First-principles data

Formula, Symmetry, Functional, Result
RhPt, P4/nmm, SOGGA, "resistivity times mean free path, ρλ (in the basal plane) 3.878 10⁻¹⁶ Ω m²; resistivity times mean free path, ρλ (along c) 5.285 10⁻¹⁶ Ω m²"
Li2KF3, I4/mmm, DFT (PBEsol), energy of formation -2.87 eV per atom